DFT results

[DFT-r2SCAN] NbW2Mo3 [Cmm2], +3% biaxial strain in the (010) plane, other dimensions held: mean distance to the nearest neighbour = 2.784 Å, shortest distance from Mo to its first shell of neighbours = 2.784 Å, longest distance from Mo to its first shell of neighbours = 3.297 Å
[HSE06@PBE] MgCd3Zn2S6 [P3m1], -2% biaxial strain in the (0001) plane: calculated band gap = 2.38 eV
[DFT-PBEsol] Zr3TiO8 [Amm2] (remark: doubtful): hole mass (harmonic mean over directions) = 1.655 m_e
[GW (G0W0@PBE)] ordered CsCl0.5Br0.5 [Fm-3m, no. 225]: calculated band gap = 7.28 eV
[DFT-PBEsol] yttrium oxide [P42/nnm, no. 134]: formation energy = -3.20 eV per atom; vs experiment: Y2O3 (cubic, Ia-3): formation enthalpy = -455.4 kcal/mol, or -3.95 eV/atom (298 K)
[DFT-PBEsol] cupric oxide [P42/mmc, no. 131]: lowest optical phonon at the zone centre (negative if imaginary) = 167.2 cm⁻¹
[DFT-PBE] SnWO5 [Pm]: mean distance from the Sn site to its 5 nearest neighbours = 2.060 Å
[DFT-r2SCAN] magnesium titanate [C2/m, no. 12], (001)-plane biaxial strain: +2%: hole mass (harmonic mean over directions) = 2.738 m_e, energy relative to the unstrained cell = 6.784 meV/atom, mean in-plane stress, positive in tension = 5.119 GPa
[DFT-PBEsol] lanthanum disilicide [P6/mmm, no. 191], keeping the LaGa2 lattice (remark: doubtful): lowest optical phonon at the zone centre (negative if imaginary) = 92.51 cm⁻¹
[DFT-PBE] In2Ga2NAs3 [Pm], +1% biaxial strain in the (100) plane: energy relative to the unstrained cell = 1.806 meV/atom, mean in-plane stress, positive in tension = 1.250 GPa
[SCAN] MgO2Pb [Amm2, no. 38]: hole mass (harmonic mean over directions) = 0.733 m_e
[DFT-PBEsol] C12HgLi [P6/mmm, no. 191] (remark: doubtful: it relaxed to a cell whose proportions differ from the given one's by over 8%): volume = 12.2 Å³ per atom
[DFT-PBE] CoRu [Cmme], on the lattice of CoFe: density of states within about 0.2 eV of the Fermi level = 1.724 states/eV per atom, mean Fermi velocity = 2.680 10⁵ m/s, spin polarisation near the Fermi level = -21.91 %, largest spin moment on one atom = 1.540 μB
[GFN1-xTB (tight binding)] nickel disilicide [Fm-3m, no. 225], under uniaxial strain of +3% in the [001] direction: energy relative to the unstrained cell = -1.202 meV/atom, uniaxial stress, positive in tension = -0.479 GPa
[PBE+D4] AlGa3InSb5 [Imm2, no. 44], (001)-plane biaxial strain: -2.4% (remark: doubtful): energy relative to the unstrained cell = 8.974 meV/atom
[GW (G0W0@PBE)] anatase TiO2 [I41/amd]: calculated band gap = 3.58 eV; vs experiment: band gap = 3.2 eV (anatase, bulk value)